DFT results

r2SCAN+U run on RaFe2F7 in P-1, triclinic finished: avg. Bader vol. (Ra) = 26.8 Å3, avg. Bader vol. (Fe) = 8.4 Å3, avg. Bader vol. (F) = 13.7 Å3
r2SCAN run on Y2FeSn6 in Cmmm, orthorhombic finished: avg. Bader vol. (Y) = 17.4 Å3, avg. Bader vol. (Fe) = 14.8 Å3, avg. Bader vol. (Sn) = 29.0 Å3